compound  system  functional  remark  result
manganese at the (11-24)[1-100] symmetric tilt grain boundary in hcp ruthenium  one solute atom per 0.65 nm²  r2SCAN  not checked against measurements; the host has moments that may be an artifact  surface binding energy of the solute relative to a substitutional site in bulk Ru, negative for binding, at the most stable site on either fracture surface -1.22 eV
Sn at the coincidence interface of Ru(0001) with bcc Ta(110)  one solute atom per 0.76 nm², matched at 6:5 surface cells, rotated by 19.5°, Ta strained by 0.2% and -1.8%  r2SCAN  not checked against measurements; an idealized interface, with no sites tried inside the Ta; the conductor would break within itself first  energy of segregation to the free tantalum fracture surface from substitutional solution in bulk ruthenium (negative when exothermic) -1.58 eV